{"compound": "orthorhombic dinickel silicide", "space_group": "Pnma, orthorhombic", "system": "Zn solute, chemical-potential range limited by precipitation of the pure elements or by vacancies forming spontaneously, without other compounds as competing phases", "method": "PBEsol on r2SCAN geometries", "remark": "the same calculation in r2SCAN missed its lab check", "equilibrium activation energy of diffusion by Ni vacancies, from its most stable site (Ni-rich) [eV]": 4.51, "equilibrium activation energy of diffusion by Ni vacancies, from its most stable site (Si-rich) [eV]": 1.45}